Task: estimate the PBE result for Bi substituting for Ge in Si2CGe (P3m1) (1 in 9).
Answer: cell parameter a 3.484 Å, unit-cell parameter c 6.012 Å, mean distance between the dopant and its 4 nearest neighbours 2.573 Å and atomic volume change ΔΩ/Ω_0 2.304 %

Q: What does PBE give for C substituting for B (next to 1 As and 5 B) in B6As (R-3m) (8.33% C)?
A: The cell parameter a is 6.094 Å, the unit-cell parameter c is 12.04 Å, the mean distance between the dopant and its 6 nearest neighbours is 1.789 Å and the atomic volume change ΔΩ/Ω_0 is -0.814 %.

Task: estimate the PBEsol result for WSiC2 (R3m, No. 160).
Answer: cell parameter a 3.087 Å, unit-cell parameter c 16.74 Å, ρ 8.506 g/cm3, ⟨d_NN⟩ 1.926 Å and smallest interatomic separation 1.866 Å

Q: What does PBEsol give for a molybdenum dopant on a niobium site in TaNbCo4 (F-43m, No. 216) (1 in 4)?
A: The cell parameter a is 6.625 Å, the mean distance between the dopant and its 16 nearest neighbours is 2.759 Å and the atomic volume change ΔΩ/Ω_0 is -0.610 %.